Simulation summary

With r2SCAN+rVV10, we obtain for a free-standing (111) slab of cubic (Fm-3m) ZrO$_{2}$ with 8 cation layers (bare slab, symmetry preserved) (remark: the same calculation in HSE06 missed its lab check; keeps its phase only while its symmetry is held; the k-mesh can miss a band edge) a mean bulk-based ionization potential (IP) of the top and bottom surfaces of 7.18 eV. With one-shot HSE06 on r2SCAN+rVV10 orbitals and geometries, we obtain for a freestanding HfO$_{2}$ membrane with (001) faces and 6 cation layers, derived from the tetragonal P42/nmc polymorph (indices referred to a 3.6 × 3.6 × 5.2 Å cell, 1 O adsorbed as peroxide per 25 Å² surface cell on each side) (remark: this method missed its lab check; it may have no barrier to the lower form; only metastable; the k-mesh can miss a band edge) an ionisation energy from the bulk band edge (face with the higher vacuum level) of 9.01 eV and a bulk-referenced ionization potential on the side with the lower vacuum level of 8.90 eV. Calculations on a vacuum-separated Hf$_{0.5}$Zr$_{0.5}$O$_{2}$ (001) slab containing 6 cation layers and constructed from the monoclinic structure (space group P21/c) (hafnium and zirconium occupying alternate planes, 1 HCl added to each face of the 27 Å² cell) with HSE06 on r2SCAN+rVV10 geometries (remark: this method missed its lab check; sensitive to the arrangement of H; the k-mesh can miss a band edge) yield an ionisation energy from the bulk band edge (face with the higher vacuum level) of 8.87 eV and a bulk-referenced ionization potential on the side with the lower vacuum level of 8.18 eV.